DFT results

Hf6NiSe2 (P-62m)
functional: r2SCAN
volume: 18.7 Å³/atom

SeTe3W2 (P-6m2, hexagonal)
functional: HSE06
calculated widest gap near the Fermi level: 0.656 eV
calculated gap between filled and empty levels: 0.656 eV